Computed values

TiSeS [P-3m1], Cl substituting for S, 1 in 8 by PBE+D3(BJ) → lattice parameter a 3.411 angstrom, unit-cell parameter c 11.57 angstrom, mean dopant-site bond length (CN = 3) 2.523 angstrom, relative change in volume per atom 1.597 %
rutile GeO2 [P42/mnm], (100) surface, 11.1 Å film by PBE → CBM depth below vacuum 6.21 eV